{"compound": "B2 ZrRu", "space_group": "Pm-3m", "method": "PBEsol + Boltzmann transport with electron-phonon scattering", "remark": "the same calculation in r2SCAN missed its lab check", "intrinsic (phonon-limited) resistivity ρ at 295 K [micro-ohm cm]": 6.24, "phonon-limited electron mean free path at 295 K, calculated as ρλ divided by the phonon-limited resistivity [nm]": 25.5}
{"compound": "individual Si atom on the (0001) surface of Co", "method": "transition-state theory on r2SCAN+rVV10 with RPBE's prefactor", "remark": "this method missed its lab check on barriers", "site-to-site jump frequency per path along the easiest direction at 25 °C [s⁻¹]": 6.3e+10, "site-to-site jump frequency per path along the easiest direction at 100 °C [s⁻¹]": 1.4e+11}
{"compound": "amorphous indium gallium zinc oxide with an atomic ratio of In:Ga:Zn = 1:3:2", "system": "O atom (bonded to 1 In and 2 Ga at 1.84 to 2.17 Å), undefected host, quenched structure no. 7", "method": "r2SCAN with semicore states", "remark": "such values missed their lab check; a learned potential made the glass", "C_Q(¹⁷O) [MHz]": 5.28}
{"compound": "W", "space_group": "Im-3m", "system": "iridium replacing tungsten at the pure screw (1/2)⟨111⟩ dislocation, b = 1/2⟨111⟩, ξ ∥ ⟨111⟩, defect repeated periodically every 8.2 Å along the line", "method": "DFT (PBEsol)", "shortest interatomic distance to Ir at the core [angstrom]": 2.67, "net charge of Ir at the dislocation core from Löwdin population analysis [e]": 0.26, "distance of the lowest-energy site from the dislocation core centre [angstrom]": 1.5, "percentage excess in Voronoi volume at its preferred site in the pristine core [%]": 3.4}